DFT results

(2×1)-reconstructed Si(100) carrying one F on every dimer atom, etch step (*Si)2SiF2 + HF(g) → (*Si)SiF3 + *SiH (HF breaking the Si-Si back bond; once the site has reacted with 1 F2), 1.18 nm² cell
functional: HSE06-D3(BJ)//r2SCAN+rVV10
remark: r2SCAN+rVV10 missed its lab check on barriers
activation barrier (from the adsorbed state): 1.53 eV
transition-state energy (relative to the separated reactants): 1.28 eV
reverse barrier: 2.36 eV
overall barrier (largest rise from any state to a later one): 1.53 eV

dried amorphous SiO2 surface exposing strained Si sites (free OH density 1.4 nm⁻²), reaction SiH3Cl → SiH3* + Cl* (opening one of the surface's Si-O bonds), 1.45 nm² cell
functional: HSE06-D3(BJ)//r2SCAN+rVV10
remark: r2SCAN+rVV10 missed its lab check on barriers; an unconfirmed saddle; one patch of a glass that a learned potential made; the slab has a lower form
activation barrier (from the adsorbed state): 0.33 eV
transition-state energy (relative to the separated reactants): -0.22 eV